Task: estimate the HSE06 result for NaMgPO4 [#82].
Answer: calculated smallest direct band-gap energy E_g,dir 6.75 eV

Task: estimate the r2SCAN result for Na2HgSiS4 [#82].
Answer: electronic part of the relative permittivity at the r²SCAN level 4.49

Task: estimate the r2SCAN result for Ba3GeO [#167].
Answer: magnetization M 0.00 Bohr magnetons per atom

Task: estimate the r2SCAN result for Tl4Al3Ge3O12Cl [#143].
Answer: density 5.42 g cm⁻³, E_compound − E_competing phases 31 meV/atom and cohesive energy per atom 4.92 eV/atom

Q: What does r2SCAN+rVV10 give for LaRh2Si2 [I4/mmm]?
A: The magnetization M is 0.00 Bohr magnetons per atom.

Task: estimate the r2SCAN+rVV10 result for CuZnSn3P5 [#5].
Answer: electron density-of-states effective mass 0.07 m_0, electron effective mass in the lightest direction 0.07 m_0, m*_e along the heaviest axis 0.09 m_0, energy separation to the next conduction band at the CBM 0.44 eV, density of states effective mass of holes m_dh 0.58 m_0 and m_h* along the lightest direction 0.15 m_0

Task: estimate the r2SCAN result for Ba5Cu42P10 [Pmm2].
Answer: flat-surface solar absorptance 39 %, −ε′/ε″ (800 nm) 0.89, reflectance (800 nm) 63 %, daylight transmittance at a film thickness of 10 nm 42 %, absolute reflectance anisotropy between polarizations at 800 nm 16 points and middle principal plasma frequency normalised by the highest 0.99

Q: What does r2SCAN give for CoSbTe [#31]?
A: The ⟨σ_abs⟩/V over the 700–1350 nm band for a small sphere in H₂O is 1.7 μm² per μm³ and the ⟨σ_abs⟩/V over the 400–700 nm band for a small sphere in H₂O is 7.8 μm² per μm³.

Task: estimate the r2SCAN, Reuss's bound at 300 K result for YSiB [#187].
Answer: r2SCAN-calculated K_Reuss at 300 K 126 GPa

In the lab, K2HfF6 (C2/c) shows a density of 4.76 g/cm³.
Task: estimate the r2SCAN result for K2HfF6 [#15].
Answer: density 4.80 g cm⁻³, E_compound − E_competing phases -12 meV/atom and cohesive energy per atom 5.19 eV/atom

Q: What does r2SCAN+rVV10 give for Li2Si6O13 [#2]?
A: The volume is 13.4 Å³ per atom.

Task: estimate the r2SCAN result for NaLiGa2S4 [I-4].
Answer: highest Γ-point phonon frequency without LO–TO splitting 365 cm⁻¹, wavenumber of the most intense Raman band in the 120–400 cm⁻¹ region 274 cm⁻¹, Raman scattering efficiency of the strongest peak in the 120–400 cm⁻¹ range 310.1 10⁻⁹ per cm and steradian, total Raman efficiency S_tot in the 120–400 cm⁻¹ window without LO lines 524.9 10⁻⁹ per cm and steradian and fraction of the full spectrum's integrated Raman intensity due to the strongest line from 120 to 400 cm⁻¹ 53 %